Within DFT-r2SCAN, ScZr2GaC (P4/mmm) is found to have an occupation n_4p per Ga atom of 2.6, an EF-referenced center of mass of the occupied Ga 4p partial DOS of -2.17 eV, an occupation n_2p per C atom of 3.4 and an EF-referenced center of mass of the occupied C 2p partial DOS of -3.37 eV. Y5Rh2Zn (I4/mcm) was studied in DFT-r2SCAN (remark: metallic, and in good metals electrons carry most of the heat), where its bulk modulus divided by modulus of rigidity equals 3.11, its vl equals 3.86 km s⁻¹, its sound velocity vT (shear mode) equals 1.83 km s⁻¹, its Debye sound velocity vD equals 2.06 km s⁻¹, its θD equals 211 K and its minimum phonon thermal conductivity equals 0.50 W/(m K). AgVO(AsO4) (C2/c) was studied in r2SCAN+U, where its Vzz at the As nucleus equals 1.94 ×10²¹ V/m², its EFG asymmetry parameter η at the As site equals 0.38, its As quadrupolar coupling constant CQ (absolute value) equals 14.6 MHz and its highest-frequency As NQR line equals 7.48 MHz. BaPd2Sb2 (I4/mmm) was studied in DFT-HSE06, where its theoretical energy gap including spin-orbit interaction equals 0.00 eV. Within DFT-r2SCAN, Fr2SiO2(OH)2 (P-1) is found to have an E_hull of 9 meV/atom, a D_calc of 5.83 g/cm^3 and an energy of formation including the spin-orbit interaction of -2.003 eV/atom. Within r2SCAN+rVV10, AuNb4P2S20 (C2/c) is found to have a N(EF) of 0.12 per eV per atom. YAu2O4 (C2/c) was studied in DFT-r2SCAN, where its elastic stiffness constant C44 equals 40.7 GPa, its elastic stiffness constant C55 equals 55.0 GPa, its elastic stiffness constant C66 equals 60.5 GPa, its elastic stiffness constant C15 equals -28.3 GPa, its elastic stiffness constant C25 equals 6.4 GPa and its elastic stiffness constant C35 equals 10.5 GPa. VW4Mo (C2/m) was studied in DFT-r2SCAN, where its reflectance at 450 nm equals 54 %, its reflectance at 550 nm equals 55 %, its reflectance at 633 nm equals 59 % and its reflectance at 650 nm equals 59 %. Within DFT-r2SCAN, aluminum nitride is found to have a bulk modulus B of 210 GPa. In the lab, it shows a bulk modulus of 207.9 GPa (hexagonal). Within r2SCAN+rVV10, Fr5CuO2Se (P4/mmm) is found to have an ab-plane effective electron mass of 0.50 m_e and an effective mass of electrons along the crystallographic c axis of 0.38 m_e. Nb2PdSi2 (C2/m) was studied in DFT-r2SCAN, where its avg. Bader vol. (Nb) equals 14.9 Å3, its avg. Bader vol. (Pd) equals 17.6 Å3 and its avg. Bader vol. (Si) equals 14.7 Å3. Within r2SCAN+rVV10, Li2PaSn3Se6 (C2/m) is found to have an occupation n_4p per Se atom of 4.6 and an occupied Se 4p band center relative to the valence band maximum of -3.41 eV. CrCl3·6H2O (R-3c) was studied in r2SCAN+U+rVV10, where its O quadrupolar coupling constant CQ (absolute value) equals 9.07 MHz, its highest-frequency O NQR line equals 2.61 MHz, its Vzz at the Cl nucleus equals -4.91 ×10²¹ V/m², its EFG asymmetry parameter η at the Cl site equals 0.46, its Cl quadrupolar coupling constant CQ (absolute value) equals 9.70 MHz and its highest-frequency Cl NQR line equals 5.01 MHz. NaTl(SeO4)2 (C2/m) was studied in DFT-r2SCAN, where its theoretical direct band gap equals 2.29 eV and its theoretical energy gap including spin-orbit interaction equals 2.18 eV. LuCrF6 (Fm-3m) was studied in r2SCAN+U, where its atomic volume equals 16 A^3/atom. NaAgHgBr4 (Imma) was studied in DFT-HSE06, where its theoretical direct band gap equals 1.96 eV, its theoretical energy gap including spin-orbit interaction equals 1.92 eV and its theoretical lowest direct bandgap including spin-orbit interaction equals 1.92 eV. BaAuSn2 (C2/c) was studied in DFT-r2SCAN, where its D(EF) with spin-orbit interaction equals 0.36 per eV per atom. Rb2LaSmO4 (P2/m) was studied in DFT-r2SCAN, where its electron effective mass along an axis tilted 11 degrees from [10−1] equals 0.62 m_e, its electron effective mass along an axis tilted 15 degrees from [101] equals 0.70 m_e and its electron effective mass along b equals 0.71 m_e. Within DFT-r2SCAN, Pd3Au5 (Cmmm) is found to have an unscreened plasma frequency of 6.50 eV, an RMS Fermi velocity of 9.04 ×10⁵ m/s, a bulk resistivity × electron mean free path of 11.0 ×10⁻¹⁶ Ω m², a minimum plasma energy ħω_p of 6.37 eV, a maximum plasma frequency of 6.57 eV and a resistivity–mean free path product along the best axis of 10.6 ×10⁻¹⁶ Ω m². GdZnPO (R-3m) was studied in DFT-r2SCAN, where its ab-plane effective electron mass equals 1.1 m_e and its effective mass of electrons along the crystallographic c axis equals 0.59 m_e. Within r2SCAN+U, AgCu2InF8 (I-4) is found to have a nearest-neighbour Cu–F distance of 1.90 Å, a nearest-neighbour In–F distance of 2.14 Å and a nearest-neighbour Ag–F distance of 2.40 Å. Within DFT-r2SCAN, Ag2ZnAl (P4/mmm) is found to have an unscreened free-carrier plasma energy ħω_p of 7.98 eV, a lowest plasmon excitation energy of 11.96 eV, a −Re(ε)/Im(ε) at a wavelength of 633 nm of 0.35, a solar absorptance of an opaque sample of 28 %, a visible light transmittance of a 10 nm film of 17 % and a spectral extent of optical hyperbolicity of 0.00 eV. MgNb2O6 (C2/m) was studied in DFT-r2SCAN, where its elastic stiffness constant C46 equals -8.6 GPa. EuFe4Al8 (I4/mmm) was studied in DFT-r2SCAN, where its atomic volume equals 15 A^3/atom.